First-principles data

| Crystal | Symmetry | Theory | Resistivity times mean free path along worst axis [×10⁻¹⁶ Ω m²] |
|---|---|---|---|
| rhombohedral La3As2 | R-3m | r²SCAN+rVV10 | 183 |
| Ti3Ni4As4 | Pm | r²SCAN | 130 |